r2SCAN meta-GGA run on non-crystalline Ga-Zn oxide of metal composition Ga:Zn = 2:1, Ga atom (with a share of the trapped electrons; neighbours O at 1.86, 1.87 and 2.05 Å; nearest metal Zn at 2.40 Å; 2.12 Å from the defect) at an O vacancy with one H 2.5 Å away (charge -1; as H on metal; the missing O was bonded to 2 Ga and 2 Zn; the metals nearest to the vacant site are Zn at 1.6 Å, Ga at 2.1 Å, Ga at 2.2 Å, Zn at 2.4 Å and Ga at 3.6 Å) (remark: not checked against measurements; a learned potential made the glass; metals trap two of the electrons; without the cell's charged background, about 0.2 eV higher per unit of positive charge; with the core hole its sign may differ) finished: Ga 1s BE shift (initial state only) vs. mean Ga BE of the defect-free film = -0.48 eV, initial-state contribution to the Ga 1s binding energy shift, referenced to the same atom with no defect present = -0.59 eV